{"compound": "tetragonal As2BaCu2", "space_group": "P4/mmm", "system": "at the lattice parameters of BaPd2As2", "method": "WC", "density of electronic states g(E) within roughly 0.2 eV on either side of the Fermi level [states/eV per atom]": 0.403}
{"compound": "tetragonal silver bismuth disulfide", "space_group": "P-4m2", "system": "at the lattice parameters of AgInS2", "method": "r²SCAN", "remark": "without LO-TO splitting", "top zone-centre optical mode [cm^-1]": 312}
{"compound": "monoclinic Ca3O8Sn2Sr", "space_group": "Pm", "method": "r²SCAN0", "calculated band gap [eV]": 5.60}
{"compound": "rhombohedral KS2Tb", "space_group": "R-3m", "method": "r²SCAN", "net magnetization [μ_B/atom]": 1.50}